| formula | theory | remark | result |
|---|---|---|---|
| tetragonal manganese(II) fluoride (101)/tetragonal tin dioxide (101) interface, fit 3 | r²SCAN+rVV10 with HSE06 band edges | - | valence offset (film less substrate) 0.940 eV; conduction offset (film less substrate) 2.90 eV |
| cubic calcium sulfide (100) deposited on cubic titanium cobalt antimonide (110), fit 3 | r²SCAN+rVV10 | - | work of separation 0.791 J/m²; shortest distance across 2.37 Å; interface dipole -1.32 eV |
| orthorhombic titanium monosilicide (110) deposited on orthorhombic yttrium orthoaluminate (100) | r²SCAN+rVV10 | - | shortest distance across 1.91 Å; interface dipole 0.685 eV |
| titanium aluminide (101) bonded to C-terminated Ti₃AlC(001) | r²SCAN+rVV10 | - | work of separation 3.43 J/m²; work of adhesion (at most twice the metal's surface energy) 3.43 J/m²; contact angle 47.5 degrees; spacing 1.96 Å |
| rhombohedral zinc hexafluorostannate (011̄2) covered by α-Ta(110) | r²SCAN+rVV10 with HSE06 band edges | this method failed a lab check: a barrier's change between two metals on one substrate | electron barrier 0.157 eV; hole barrier 6.17 eV |
| monoclinic Sb₂AsS₂(201̄)/cubic indium phosphide (100) interface | r²SCAN+rVV10 with HSE06 band edges | - | valence offset (film less substrate) 0.305 eV; conduction offset (film less substrate) -0.471 eV |
| cubic LaMg(100) deposited on monoclinic hafnium triselenide (001) | r²SCAN+rVV10 | - | shortest distance across 2.98 Å; interface dipole -2.19 eV |
| hafnium diboride/AlGaAs₂(001) contact | r²SCAN | - | interface energy 1.62 J/m² |
| α-CdP₂(100) deposited on α-BiTaO₄(010) | r²SCAN+rVV10 | - | work of separation 0.937 J/m²; shortest distance across 2.20 Å; interface dipole 1.20 eV |
| cubic titanium nitride (100) deposited on monoclinic hafnium trisulfide (001) | r²SCAN+rVV10 | - | shortest distance across 2.65 Å; interface dipole -2.39 eV |
| Im-3 IrP3(100) on P-421m BaTe3(001) | r²SCAN+rVV10 with HSE06 band edges | - | valence offset (film less substrate) 1.52 eV; conduction offset (film less substrate) 0.833 eV |
| vertical tungsten ditelluride/molybdenum diselenide heterostructure of monolayers | HSE06 with r²SCAN's spin-orbit shift | - | calculated lower sheet's gap 1.79 eV; calculated upper sheet's gap 1.14 eV |